Compound; Space group; Case; Method; Calculated band gap [eV]
Ag1 Ga2 Ti1; Fm-3m; same cell size and shape as TiAgAl2; PBE; 0.00
La2 Ni1 O6 Ti1; Fm-3m; -; PBEsol+U; 2.54